First-principles data

Formula  Space group  System  Functional  Remark  Result  measured
NiSn₂  Fm-3m  neutral Sn(Ni) center, 24 atoms per supercell  PBEsol+DMFT  -  long-time d-shell moment in the paramagnet (maximum over sites) 0.061 μB; largest instantaneous d-shell moment m_inst 0.945 μB  -
Sr₃ZnIn(001) surface  Cmcm  5.6 Å thick film  r2SCAN+D3(BJ)-ATM+SOC  -  E_vac − EF 2.7 eV  -
MnNiP(001) surface  P4/nmm  11.6 Å thick film  r2SCAN+rVV10  -  E_vac − EF 3.7 eV  -
HgZn2Se3  Cc  -  OFR2  -  average electron effective mass 0.05 m_e  -
Y₄Al₂O(100) surface  I4/mmm  11.4 Å thick film  MACE-MPA-0 (machine-learned potential)  -  specific surface energy 1.0 J/m2  -
Zr3TaPt2Ge4  Cm  -  r2SCAN+SOC  doubtful: it includes the strain energy of another functional's geometry  ΔHf -0.8 eV atom⁻¹  -
Sr₂LaF₈  Immm  -  HSE06  -  average DOS within approximately ±0.4 eV of the Fermi level 0.233 states/eV per atom  -
SnO₂(001) surface  Fd-3m  6.7 Å thick film  HSE06@PBE  -  computed electronic band gap 2.7 eV  bulk SnO2 (P42/mnm): band gap = 3.5 eV (approximate)
Al₂B₂P₃As  P3m1  -  PBEsol  without LO-TO splitting  maximum zone-center phonon frequency (no LO-TO splitting) 711 cm-1  -
SrCuSb(11-20) surface  P6₃/mmc  8.9 Å thick film  r2SCAN  -  specific surface energy 0.8 J/m2  -
Nb₃W₂Mo₂(10-11) surface  R-3m  3.8 Å thick film  optPBE-vdW  -  E_vac − EF 4.2 eV  -
LaCu₂Zn₄(101) surface  I4/mmm  8.0 Å thick film  HSEsol  -  average DOS within approximately ±0.2 eV of the Fermi level 0.449 states/eV per atom  -
SrHfV₂O₈  P-1  neutral v(V) center, 36 atoms per supercell  HSE06  -  average outward breathing displacement of the defect's nearest neighbours -0.400 Å; maximum change in position of a host atom 1.723 Å  -
CoPt3Ni2  Cmmm  (010) surface, 5.7 Å film  WC  -  average DOS within approximately ±0.2 eV of the Fermi level 1.503 states/eV per atom; spin polarization near the Fermi level -48.08 %; highest spin magnetic moment among all atomic sites 2.068 μB  -
Hf3Nb2C3N2  I4/mmm  (110) surface, 9.0 Å film  PBEsol  -  E_vac − EF 3.1 eV  -
Cs2TcBr6  -  (110) film, about 11 Å thick (on the ordered crystal's own axes), with I for the outermost Br  HSE06  doubtful: the run may have ended in a false, metastable or unconverged electronic or spin state  computed electronic band gap 0.0 eV  -
SrCaNi₃(11-20) surface  P3m1  6.0 Å thick film  r2SCAN  -  average nearest-neighbor distance ⟨dNN⟩ 2.473 Å; slab thickness between the outermost nuclei 4.373 Å; minimum distance between any two atoms 2.303 Å  -
Zr₃SiO(100) surface  Cmcm  7.0 Å thick film  r2SCAN  -  average nearest-neighbor distance ⟨dNN⟩ 2.312 Å; slab thickness between the outermost nuclei 5.473 Å; minimum distance between any two atoms 2.174 Å  -
MnIrCoAl(110) surface  F-43m  6.2 Å thick film  r2SCAN  doubtful  specific surface energy 2.3 J/m2  -
Ba₄GaFeSe₂  Pm  -  PBEsol+DMFT  -  long-time d-shell moment in the paramagnet (maximum over sites) 2.388 μB; largest instantaneous d-shell moment m_inst 2.574 μB  -
Rh₃Al(100) surface  I4/mmm  3.8 Å thick film  r2SCAN  -  average DOS within approximately ±0.2 eV of the Fermi level 1.507 states/eV per atom  -
BaMgAu(101) surface  P4/nmm  11.9 Å thick film  r2SCAN  -  E_vac − EF 3.3 eV  -
Fe₁₂B₅Si  Immm  -  r2SCAN+rVV10  -  average DOS within approximately ±0.4 eV of the Fermi level 0.575 states/eV per atom; spin polarization near the Fermi level -38.04 %; highest spin magnetic moment among all atomic sites 2.625 μB  -
SrFeCoSi₂  -  slab cut parallel to the (100) plane, thickness of about 12 Å, with substitution of the outermost Sr by Eu  PBEsol  -  E_vac − EF 4.2 eV  -